Computed values

A Ta_i center in monoclinic hafnium oxide in P2_1/c (N↑ − N↓ equivalent to 0 μB at q = +1 and 1 μB at q = 0) was studied in DD-r2SCAN (remark: a lower electronic state was found; such values missed their lab check), where its vertical emission energy for radiative electron capture at charge state +1 equals 0.13 eV and its vertical optical transition energy for electron ionization at q = 0 equals 2.36 eV.
A Ge_Zr center in monoclinic zirconia in P2_1/c (N↑ − N↓ equivalent to 1 μB at q = -1 and 0 μB at q = -2) was studied in HISS (remark: one charge is never the lowest (negative U); such values missed their lab check), where its vertical emission energy for radiative electron capture at charge state -1 equals 0.72 eV and its vertical optical transition energy for electron ionization at q = -2 equals 3.26 eV.
A Re_Ge center in alpha-germanium (N↑ − N↓ equivalent to 1 μB at q = 0 and 0 μB at q = -1) was studied in HISS (remark: such values missed their lab check), where its vertical emission energy for radiative electron capture at charge state 0 equals 0.68 eV, its vertical optical transition energy for electron ionization at q = -1 equals 0.79 eV, its vertical PL energy, valence band hole captured by the defect at q = -1 equals 0.27 eV and its vertical excitation energy from the VBM to the defect level, initial charge state 0 equals 0.38 eV.
Within HISS, interstitial Mn in diamond cubic Si in Fd-3m (net spin 5 μB at charge +2 and 4 μB at charge +1) (remark: such values missed their lab check) is found to have a vertical emission energy for radiative electron capture at charge state +2 of 0.72 eV, a vertical optical transition energy for electron ionization at q = +1 of 0.90 eV, a vertical PL energy, valence band hole captured by the defect at q = +1 of 0.52 eV and a vertical excitation energy from the VBM to the defect level, initial charge state +2 of 0.70 eV.
Within HSE06, a N_O center in β-gallium oxide (O site type: 4 × Ga at mean 2.01 Å, spin polarization 1 μB at q = 0 and 0 μB at q = -1, metastable minimum used for q = 0) (remark: such energies were too low in their lab check) is found to have a vertical emission energy for radiative electron capture at charge state 0 of 0.94 eV and a vertical optical transition energy for electron ionization at q = -1 of 3.71 eV.
Within DD-r2SCAN, a B_i center in 4H-silicon carbide (overall spin moment 0 μB when the defect charge is +3, 1 μB when it is +2, metastable arrangement when it is +3) (remark: such values missed their lab check) is found to have a vertical emission energy for radiative electron capture at charge state +3 of 2.14 eV, a vertical optical transition energy for electron ionization at q = +2 of 3.23 eV, a vertical PL energy, valence band hole captured by the defect at q = +2 of 0.28 eV and a vertical excitation energy from the VBM to the defect level, initial charge state +3 of 1.36 eV.
A V_Si center in beta-silicon nitride (N↑ − N↓ equivalent to 1 μB at q = -3 and 0 μB at q = -4) was studied in HSE06 (remark: an unsure charge correction; such energies were too low in their lab check), where its vertical emission energy for radiative electron capture at charge state -3 equals 1.53 eV, its vertical optical transition energy for electron ionization at q = -4 equals 3.18 eV, its vertical PL energy, valence band hole captured by the defect at q = -4 equals 2.58 eV and its vertical excitation energy from the VBM to the defect level, initial charge state -3 equals 4.24 eV.
Within r2SCAN, a H_i center in hexagonal lanthanum oxide (overall spin moment 1 μB when the defect charge is 0, 0 μB when it is -1, metastable arrangement when it is 0) (remark: one charge is never the lowest (negative U); such energies were too low in their lab check) is found to have a vertical emission energy for radiative electron capture at charge state 0 of 1.90 eV.
The B_Si–V_O complex in α-quartz silica (N↑ − N↓ equivalent to 1 μB at q = 0 and 0 μB at q = -1) was studied in HSE06 (remark: the pair isn't bound at some charges; such energies were too low in their lab check), where its vertical emission energy for radiative electron capture at charge state 0 equals 0.76 eV, its vertical optical transition energy for electron ionization at q = -1 equals 5.53 eV, its vertical PL energy, valence band hole captured by the defect at q = -1 equals 2.29 eV and its vertical excitation energy from the VBM to the defect level, initial charge state 0 equals 7.06 eV.
A Se_O center in α-alumina (N↑ − N↓ equivalent to 0 μB at q = +2 and 1 μB at q = +1) was studied in HSE06 (remark: one charge is never the lowest (negative U); a lower electronic state was found; such energies were too low in their lab check), where its vertical emission energy for radiative electron capture at charge state +2 equals 3.06 eV, its vertical optical transition energy for electron ionization at q = +1 equals 7.95 eV, its vertical PL energy, valence band hole captured by the defect at q = +1 equals 0.16 eV and its vertical excitation energy from the VBM to the defect level, initial charge state +2 equals 5.05 eV.
Within HSE06, the Ca_Ga–H_i complex in wurtzite gallium nitride in P6_3mc (N↑ − N↓ equivalent to 1 μB at q = +1 and 0 μB at q = 0) (remark: such energies were too low in their lab check) is found to have a vertical emission energy for radiative electron capture at charge state +1 of 2.54 eV and a vertical excitation energy from the VBM to the defect level, initial charge state +1 of 0.68 eV.
Within DD-r2SCAN, a V_Hf center in hafnon (hafnium silicate) (N↑ − N↓ equivalent to 0 μB at q = 0 and 1 μB at q = -1) (remark: a lower electronic state was found; one charge is never the lowest (negative U); such values missed their lab check) is found to have a vertical emission energy for radiative electron capture at charge state 0 of 1.06 eV and a vertical excitation energy from the VBM to the defect level, initial charge state 0 of 7.53 eV.
Within HSE06, Os on Ga's site in InGaZnO4 in P2/m (with its cations ordered, net spin 2 μB at charge +3 and 1 μB at charge +2) (remark: such energies were too low in their lab check) is found to have a vertical emission energy for radiative electron capture at charge state +3 of 1.00 eV, a vertical optical transition energy for electron ionization at q = +2 of 2.89 eV, a vertical PL energy, valence band hole captured by the defect at q = +2 of 0.13 eV and a vertical excitation energy from the VBM to the defect level, initial charge state +3 of 2.02 eV.
Within HSE06, interstitial Co in zinc-blende SiGe in F-43m (an ordered alloy, net spin 2 μB at charge +1 and 3 μB at charge 0) (remark: such energies were too low in their lab check) is found to have a vertical emission energy for radiative electron capture at charge state +1 of 0.07 eV, a vertical optical transition energy for electron ionization at q = 0 of 0.09 eV, a vertical PL energy, valence band hole captured by the defect at q = 0 of 1.00 eV and a vertical excitation energy from the VBM to the defect level, initial charge state +1 of 1.02 eV.
Within DD-r2SCAN, a Be_In center in bixbyite indium oxide (In sublattice position coordinated by 6 O atoms, mean separation 2.19 Å, total spin magnetization 1 μB (charge state 0), 0 μB (charge state -1)) (remark: the same atoms are lower as another defect; the host also self-traps holes; such values missed their lab check) is found to have a vertical PL energy, valence band hole captured by the defect at q = -1 of 0.61 eV and a vertical excitation energy from the VBM to the defect level, initial charge state 0 of 2.94 eV.
A Mg_Hf center in ordered Hf0.5Zr0.5O2 in Pc (overall spin moment 1 μB when the defect charge is +1, 0 μB when it is 0, metastable arrangement when it is 0) was studied in HSE06 (remark: the same atoms are lower as another defect; such energies were too low in their lab check), where its vertical emission energy for radiative electron capture at charge state +1 equals 3.30 eV.